r2SCAN+rVV10 gives In5Bi2Te (I4/mcm) a formation energy from the elements of -0.05 eV atom⁻¹.

r2SCAN+rVV10 predicts that cubic CuZn3Te4 (P-43m) has a formation energy from the elements of -0.38 eV atom⁻¹.

r2SCAN+rVV10 predicts that BaPd2Cd (Pmmn) has a formation energy from the elements of -0.53 eV atom⁻¹.

r2SCAN predicts that LaAuAl3 (I4mm) has a formation energy from the elements of -0.72 eV atom⁻¹.

r2SCAN+rVV10 predicts that Y5Al (C2/m) has a formation energy from the elements of -0.12 eV atom⁻¹.

r2SCAN+rVV10 predicts that hexagonal BaCu (P63/mmc) has a formation energy from the elements of -0.02 eV atom⁻¹.

r2SCAN predicts that tetragonal Rh5Pt2 (I4/mmm) has a formation energy from the elements of -0.01 eV atom⁻¹.

HSE06+D3 predicts that orthorhombic P2S3 (Pnma) has a formation energy from the elements of -0.04 eV atom⁻¹. When P2S3 (phase not stated) is measured, the formation enthalpy is -19.2 kcal/mol, or -0.167 eV/atom (relative to white phosphorus).